Calculations on Co2CuIn in P3m1 (on the lattice of Co2CuAl) with RPBE yield a net moment of 0.8 μB per atom.
With DFT (PBEsol), we obtain for NiCu in C2/m, monoclinic (+3.6% shear strain between [001] and [010]) a net moment of 0.1 μB per atom.
Calculations on Li2TaOsO6 in R3 (+2.4% biaxial strain in the (0001) plane) with DFT-LDA yield a net moment of 0.1 μB per atom.
With LAK, we obtain for ErP2 in P6/mmm a net moment of 0.9 μB per atom.